First-principles data

| compound | symmetry | method | calculated excess of the least direct gap over the band gap by DD-RSH-CAM [eV] |
|---|---|---|---|
| Ga3AlP4 | I-42m | DD-RSH-CAM with spin-orbit coupling | 0.00 |
| AgZn2AlO4 | I-42m | DD-RSH-CAM with spin-orbit coupling | 0.59 |
| ZnGaAsS | Pmn21 | DD-RSH-CAM with spin-orbit coupling | 0.03 |
| MgHgTe2 | I-42d | DD-RSH-CAM with spin-orbit coupling | 0.00 |